According to r²SCAN, intermetallic TiPt12Zn3 (space group P4/mmm, No. 123) has a reflectance dip wavelength of 400 nm and a R_min at the reflectivity dip of 57 %.
According to r²SCAN, Ca2PdPt2 (space group Immm) has a reflectance dip wavelength of 510 nm and a R_min at the reflectivity dip of 41 %.
At the r²SCAN level, La2AlGe2 (space group C2/m) shows a reflectance dip wavelength of 400 nm and a R_min at the reflectivity dip of 46 %.
According to r²SCAN, BaCuAlGe2 (barium copper aluminum germanide) (space group I-4m2, No. 119) has a reflectance dip wavelength of 570 nm and a R_min at the reflectivity dip of 48 %.
According to r²SCAN, intermetallic Sr3Ir4Zn4 (space group I-43m, No. 217) has a reflectance dip wavelength of 400 nm and a R_min at the reflectivity dip of 37 %.
According to r²SCAN, MgNbB4 (magnesium niobium boride) (space group P6/mmm, No. 191) has a reflectance dip wavelength of 410 nm and a R_min at the reflectivity dip of 40 %.
According to r²SCAN, intermetallic AcCu2Al (space group R-3m, No. 166) has a reflectance dip wavelength of 440 nm and a R_min at the reflectivity dip of 39 %.
According to r²SCAN+rVV10, La4RhPtBr2 (lanthanum rhodium platinum bromide) (space group P2/m, No. 10) has a reflectance dip wavelength of 600 nm and a R_min at the reflectivity dip of 28 %.
According to r²SCAN, MnFe3 (space group Fm-3m) has a reflectance dip wavelength of 450 nm and a R_min at the reflectivity dip of 43 %.
According to r²SCAN, intermetallic Ca5Ga2Al3Sn (space group P-6m2, No. 187) has a reflectance dip wavelength of 600 nm and a R_min at the reflectivity dip of 50 %.
According to r²SCAN, Sc3OsAl3Si2 (scandium osmium aluminum silicide) (space group P-62m, No. 189) has a reflectance dip wavelength of 520 nm and a R_min at the reflectivity dip of 45 %.
At the r²SCAN+rVV10 level, InSn2Sb (indium tin antimonide) (space group I-42d, No. 122) shows a reflectance dip wavelength of 690 nm and a R_min at the reflectivity dip of 42 %.